Simulation summary

compound	system	method	remark	result
free-standing HfO$_2$ slab (parent phase: monoclinic P21/c, orientation: ($\bar{1}$11), cation layers: 6)	with 2 H2O taken up on each face, doped with 1 Si for Hf per 44 Å² cell, dopants in the second cation layer	one-shot HSE06 on r²SCAN+rVV10 orbitals and geometries	not checked against measurements	solution energy (taking up α-cristobalite and giving off monoclinic HfO2) 1.990 eV per Si
unsupported (010) nanosheet comprising 6 cationic layers of orthorhombic Pca21-ZrO$_2$	polar axis c, 2×1 cell, bare, 1 Si for Zr per 54 Å² cell, dopants in the outermost cation layer	r²SCAN on r²SCAN+rVV10 geometries	not checked against measurements	solution energy (taking up α-cristobalite and giving off monoclinic ZrO2) -0.172 eV per Si; change on doping in the vacuum-level step (face near the dopants minus far face) -0.12 eV